{"formula": "Ir2MnGa", "sg": "P4/mmm", "xc": "r2SCAN", "gallium 4p occupation number per atom": 2.3, "band center ε_4p − E_F of occupied Ga states [eV]": -5.02}